Simulation summary

## hexagonal silicon carbide (SiC) (P6_3/mmc, hexagonal)
PET-OMAD-S (machine-learned potential) results
energy relative to the P3m1 structure: 518.2 meV/atom